Calculated properties

ZrVCo2 in Pnma
functional: DFT-r2SCAN
electronic density of states at the Fermi level N(E<sub>F</sub>): 0.70 per eV per atom

monoclinic Au<sub>3</sub>Zn<sub>5</sub> in C2/m
functional: DFT-r2SCAN
electronic density of states at the Fermi level N(E<sub>F</sub>): 0.14 per eV per atom

Y2NS in R3m
functional: DFT-r2SCAN
electronic density of states at the Fermi level N(E<sub>F</sub>): 0.26 per eV per atom

tetragonal Nb<sub>5</sub>Ga<sub>2</sub>Al in I4/mcm
functional: DFT-r2SCAN
electronic density of states at the Fermi level N(E<sub>F</sub>): 0.57 per eV per atom

tetragonal TiPd<sub>4</sub> in I4/m
functional: DFT-r2SCAN
electronic density of states at the Fermi level N(E<sub>F</sub>): 1.00 per eV per atom

tetragonal CoPd<sub>12</sub>Cu<sub>3</sub> in P4/mmm
functional: DFT-r2SCAN
electronic density of states at the Fermi level N(E<sub>F</sub>): 0.99 per eV per atom

tetragonal ordered LaNi<sub>2</sub>Sb<sub>0.5</sub>P<sub>1.5</sub> in P-4m2
functional: DFT-r2SCAN
electronic density of states at the Fermi level N(E<sub>F</sub>): 0.43 per eV per atom

orthorhombic CaAg<sub>5</sub>In<sub>2</sub> in Immm
functional: DFT-r2SCAN
electronic density of states at the Fermi level N(E<sub>F</sub>): 0.40 per eV per atom